crystal & system & method & max. MoF restoring force [eV/Å] & MoF rise at max. force [Å] & MoF exit angle relative to the normal as it clears the surface [deg] & translational kinetic energy of MoF parallel to the surface at the moment of escape [eV] & internal kinetic energy of MoF at the moment of escape [eV] & slab kinetic energy at the moment of MoF escape [eV] \\
\hline
F-substituted monolayer MoS2 (2.9 F per nm² on S sites) & recoil ejection of MoF from the surface, MoF (bridging ligands included) given a 14.24 eV kick normal to and out of the surface, 5 Mo-S and 1 F-Mo bonds to the surface, Mo lying 1.53 Å below the top atom, 1.40 nm² lateral cell, 0 K, one MD run & r²SCAN molecular dynamics & 10.82 & 0.68 & 39 & 0.37 & 0.19 & 2.23 \\